Q: What does r2SCAN give for Al₂GaSbP₂ in Cm, No. 8 (remark: doubtful)?
A: The hole effective mass (harmonic mean over directions) is 0.389 m_0.

Q: What does mBJ give for Zn₂Hg₂CdS₅ in R3m, No. 160?
A: The hole effective mass (harmonic mean over directions) is 0.542 m_0.

Q: What does LDA give for Sc₂Y₅LaO₁₂ in P1, No. 1 (remark: doubtful)?
A: The hole effective mass (harmonic mean over directions) is 3.159 m_0.

Q: What does PBEsol give for HfSiC₂ in P3m1, No. 156?
A: The hole effective mass (harmonic mean over directions) is 0.961 m_0, the G_VRH is 61.35 GPa, the VRH-averaged elastic modulus E is 164.3 GPa, the elastic modulus C11 is 284.6 GPa and the elastic modulus C12 is 101.7 GPa.

Q: What does SCAN+rVV10 give for CdGe₂I₆ in C2/m, No. 12?
A: The hole effective mass (harmonic mean over directions) is 1.033 m_0.

Q: What does r2SCAN give for AlIn₂PTe₃ in Cm, No. 8 (remark: doubtful)?
A: The hole effective mass (harmonic mean over directions) is 0.331 m_0.

Task: estimate the r2SCAN result for AlZn₂CuTe₄ in I4̄2m, No. 121.
Answer: hole effective mass (harmonic mean over directions) 0.316 m_0

Task: estimate the PBEsol result for SnSrS₂ in R3̄m, No. 166.
Answer: hole effective mass (harmonic mean over directions) 0.331 m_0, G_VRH 30.96 GPa, VRH-averaged elastic modulus E 78.68 GPa, elastic modulus C11 93.71 GPa and elastic modulus C12 30.17 GPa

Task: estimate the PBEsol result for SnBa₄SiO₈ in Pm, No. 6.
Answer: hole effective mass (harmonic mean over directions) 4.260 m_0

Q: What does r2SCAN give for CaMnSiCO6 in R3 (remark: doubtful)?
A: The hole effective mass (harmonic mean over directions) is 5.776 m_0.

Q: What does SOGGA give for Sn₂F₃Cl in Cmcm, No. 63?
A: The hole effective mass (harmonic mean over directions) is 0.999 m_0.

Q: What does r2SCAN give for Cu₃Y₂LaO₆ in C2/m, No. 12 (remark: doubtful)?
A: The hole effective mass (harmonic mean over directions) is 2.498 m_0.